hybrid DFT (HSE06) run on AlGeTe (R-3m) finished: calculated Eg^dir = 1.52 eV, calculated band gap in the presence of spin-orbit coupling = 1.08 eV